Calculated properties

When a defect pair of an aluminum atom occupying a hafnium lattice site and a nitrogen atom occupying an oxygen lattice site in m-HfO₂ (charge +1, spin 1/2, on the O site with 3 Hf at a mean 2.08 Å, about C1 symmetry, nucleus: Hf with 7 O at 2.03 to 2.27 Å, 4.38 Å from the atom with the most spin) is calculated with HSE06 (remark: this charge is never the stable one; the isotropic part lacks core polarization), the isotropic ¹⁷⁷Hf hyperfine coupling a is 3.81 MHz and the axial ¹⁷⁷Hf hyperfine coupling b (A∥ = a + 2b) is 0.39 MHz.